HSEsol gives A15 V3Si in Pm-3n, no. 223 a local spin moment on V of 0.20 μB.
B3LYP gives V6O13 in C2/m a local spin moment on V of 0.81 μB and a local spin moment on O of 0.20 μB.
PBE+D3 gives MoPt2-type VPt2 in Immm a local spin moment on V of 0.00 μB.
r2SCAN0 gives α′-NaV2O5 a local spin moment on V of 0.42 μB.
revPBE+D3 predicts that delta-VN has a local spin moment on V of 0.00 μB.
LAK gives orthorhombic VIr a local spin moment on V of 0.62 μB.
PBE+U gives V2CAs in P63/mmc a local spin moment on V of 1.15 μB.
HSEsol predicts that rock-salt VO in Fm-3m has a local spin moment on V of 2.10 μB.
r2SCAN+D3 predicts that VAu2 in Cmcm has a local spin moment on V of 2.17 μB.
HSE06+D3 predicts that MgCu2-type ZrV2 has a local spin moment on V of 1.66 μB.
r2SCANh predicts that VCl3 in R-3 has a local spin moment on V of 1.74 μB.
AM05 gives C40 VSi2 in P6422 a local spin moment on V of 0.00 μB.
r2SCAN0 gives Pb2(VO)3(SeO3)5 in Pnma, no. 62 a local spin moment on V of 0.73 μB.
r2SCAN+rVV10 predicts that VCo3 in P6_3/mmc, no. 194 has a local spin moment on V of 1.16 μB and a local spin moment on Co of 1.18 μB.